Task: estimate the r2SCAN+rVV10 result for triclinic NaMo₃Tc₃Te₃Se₅ (P1, no. 1).
Answer: energy of formation -0.64 eV per atom